Computed values

According to AM05, HgTe (space group P63/mmc) (at 4 GPa) (remark: doubtful) has a density of states N(E) averaged over approximately EF ± 0.2 eV of 0.396 states/eV per atom.

At the DD-PBE0+SOC level, C15Bi2O15W3 (space group P-1, #2) (under 2 GPa) shows a computed minimum vertical band gap of 2.768 eV.